PBEsol, harmonic gives Er3OsSi2 (P63/mcm, No. 193) a lowest Γ-point optical phonon frequency (PBEsol, negative if imaginary) of 77 cm⁻¹, an ω_max(Γ) (PBEsol, no NAC) of 343 cm⁻¹, a lowest cell-doubling zone-boundary phonon frequency from PBEsol (imaginary frequencies given as negative) of 45 cm⁻¹, a most negative phonon frequency (PBEsol, 0 if no imaginary modes) of 0 cm⁻¹, a PBEsol highest phonon frequency ω_max of 343 cm⁻¹ and an average phonon wavenumber in GGA-PBEsol of 160 cm⁻¹.